With SevenNet-0 (machine-learned potential), we obtain for Cr substituting for V in Sc2VNi9 [P4/mmm] (1 in 4) a substitution energy of 0.4 eV.
With PET-MAD-S 1.6 (machine-learned potential), we obtain for $\mathrm{Te_{Ca}}$ in orthorhombic calcium metagermanate perovskite (1 in every 8 substituted) a substitution energy of 9.3 eV.
Calculations on $\mathrm{Hf_{V}}$ in Ti$_{2}$V$_{2}$GeSi [P4mm] (1 in every 8 substituted) with DFT-r2SCAN yield a substitution energy of 0.9 eV.
Calculations on $\mathrm{Sb_{Se}}$ in Au$_{3}$VSe$_{4}$ [P$\bar{4}$3m] (1 in every 16 substituted) with DFT-r2SCAN yield a substitution energy of 0.8 eV.
With DFT-PBEsol, we obtain for $\mathrm{As_{S}}$ (site 3 of 3) in SrAg$_{2}$GeS$_{3}$Se [P1] (1 in every 12 substituted) a substitution energy of 1.4 eV.
With rVV10, we obtain for Br substituting for Te (site 2 of 5) in WMo3Se3Te5 [P1] (1 in 10) (remark: doubtful: the cell isn't fully relaxed) a substitution energy of 0.2 eV.
Calculations on $\mathrm{Bi_{Te}}$ (site 2 of 6) in CsSiTe$_{3}$ [Cc] (1 in every 24 substituted) with PBEsol+D3 (remark: doubtful: it includes the strain energy of another functional's geometry) yield a substitution energy of 0.7 eV.
Calculations on $\mathrm{Au_{Cd}}$ (site 4 of 4) in Cd$_{4}$ZnS$_{4}$Te [R3m] (1 in every 16 substituted) with DFT-r2SCAN yield a substitution energy of 2.4 eV.
With PET-OMat-S (machine-learned potential), we obtain for $\mathrm{P_{Te}}$ in PtTe [R$\bar{3}$m] (1 in every 26 substituted) (remark: doubtful: it includes the strain energy of another functional's geometry) a substitution energy of 0.2 eV.
With DFT (LDA), we obtain for $\mathrm{Sb_{Te}}$ (site 6 of 7) in Nb$_{2}$W$_{2}$SeTe$_{7}$ [P3m1] (1 in every 21 substituted) (remark: doubtful: it includes the strain energy of another functional's geometry) a substitution energy of 1.3 eV.
Calculations on $\mathrm{Ta_{Co}}$ in Co$_{3}$Si [P6$_{3}$/mmc] (1 in every 18 substituted) with DFT-r2SCAN yield a substitution energy of -0.1 eV.
Calculations on $\mathrm{Nb_{Zr}}$ in ZrNiGa [P$\bar{6}$2m] (1 in every 9 substituted) with DFT-PBEsol yield a substitution energy of 1.0 eV.
Calculations on Zn substituting for Ag in Ca3Ag3As2Sb [P31m] (1 in 18) with rev-vdW-DF2 (remark: doubtful) yield a substitution energy of 0.7 eV.
With DFT-HSE06, we obtain for $\mathrm{Ag_{Pt}}$ (9-fold site) in HfPt$_{2}$NiSi$_{4}$ [Pm] (1 in every 8 substituted) a substitution energy of 2.3 eV.
With PET-OMat-S (machine-learned potential), we obtain for $\mathrm{Al_{Ge}}$ (site 5 of 5) in Ge$_{5}$Si$_{3}$C$_{6}$ [Cm] (1 in every 20 substituted) a substitution energy of -0.2 eV.
Calculations on $\mathrm{Ge_{S}}$ in β-gallium(II) sulfide [P6$_{3}$/mmc] (1 in every 16 substituted) with rVV10 yield a substitution energy of 3.1 eV.
With DFT (LDA), we obtain for $\mathrm{Pb_{Si}}$ (site 1 of 8) in GeSi$_{8}$C [R3m] (1 in every 32 substituted) (remark: doubtful: it includes the strain energy of another functional's geometry) a substitution energy of 1.7 eV.
With DFT-PBEsol, we obtain for $\mathrm{Ir_{Ru}}$ in Ba$_{3}$Ru$_{2}$NiO$_{9}$ [P$\bar{3}$m1] (1 in every 4 substituted) (remark: not the ground state; doubtful) a substitution energy of 0.9 eV.
Calculations on $\mathrm{Si_{Ge}}$ in wurtzite-stannite Cu$_{2}$HgGeS$_{4}$ (1 in every 4 substituted) with DFT-HSE06 (remark: doubtful: the cell isn't fully relaxed) yield a substitution energy of -0.9 eV.
Calculations on $\mathrm{Na_{Ca}}$ in BaCaGe [Pnma] (1 in every 8 substituted) with DFT-r2SCAN yield a substitution energy of 1.2 eV.
With DFT-HSE06, we obtain for $\mathrm{In_{Cd}}$ in Mg$_{2}$CdZnTe$_{4}$ [Amm2] (1 in every 4 substituted) a substitution energy of 1.3 eV.
Calculations on $\mathrm{Pb_{Ti}}$ in AlB2-type titanium diboride [P6/mmm] (1 in every 8 substituted) with r2SCAN+SOC yield a substitution energy of 10.2 eV.
With DFT (LDA), we obtain for $\mathrm{Au_{Pt}}$ in a sheet of PtPdTe$_{3}$S (1 in every 4 substituted) a substitution energy of 1.2 eV.
Calculations on $\mathrm{Ta_{Mo}}$ in MoPd$_{6}$Al [P4/mmm] (1 in every 4 substituted) with r2SCAN+rVV10 yield a substitution energy of -2.1 eV.